Li2TaNbO6 (lithium tantalum niobium oxide) in Amm2, W_Ta center, 1 out of 4
functional: DFT-PBE
lattice constant a: 5.652 Å
cell parameter along the b axis: 6.611 Å
unit cell dimension c: 7.677 Å
average distance from the dopant site to its 5 nearest neighbors: 1.939 Å
ΔV/V (per-atom volumes): -0.152 %

Mg2TiSiO6 in R3
functional: DFT-PBEsol
lattice constant a: 4.922 Å
unit cell dimension c: 13.56 Å

Sc3InN4 (scandium indium nitride) in R-3m, Ge_In center, 1 out of 4
functional: DFT-PBEsol
lattice constant a: 3.183 Å
unit cell dimension c: 30.94 Å
average distance from the dopant site to its 6 nearest neighbors: 2.134 Å
ΔV/V (per-atom volumes): -1.968 %

InGa2Al2As5 in Cm
functional: DFT-PBEsol
lattice constant a: 7.059 Å
cell parameter along the b axis: 4.077 Å
unit cell dimension c: 16.82 Å

ScN (scandium nitride), (001)-oriented slab, thickness ≈ 11 Å
functional: DFT-PBEsol
lattice constant a: 3.163 Å
average nearest-neighbor distance ⟨dNN⟩: 2.188 Å
z_max − z_min of the atomic positions: 8.846 Å

Zr-V compound ZrV2 in I41/amd, Hf_Zr center, (001)-oriented, in-plane biaxial strain of -1.2%, 1 of 8 sites doped
functional: DFT-PBEsol
lattice constant a: 5.068 Å
unit cell dimension c: 7.397 Å
average distance from the dopant site to its 16 nearest neighbors: 3.022 Å
ΔV/V (per-atom volumes): -0.156 %

AgO (silver(II) oxide) in P42/mmc
functional: DFT-PBE
lattice constant a: 3.295 Å
unit cell dimension c: 5.557 Å

Mg3NiF8 (magnesium nickel fluoride) in P2/m, O_F center (site 2 of 4), dopant: O, 12.5%
functional: DFT-PBEsol
lattice constant a: 4.635 Å
cell parameter along the b axis: 3.068 Å
unit cell dimension c: 9.319 Å
average distance from the dopant site to its 3 nearest neighbors: 2.012 Å
ΔV/V (per-atom volumes): 1.190 %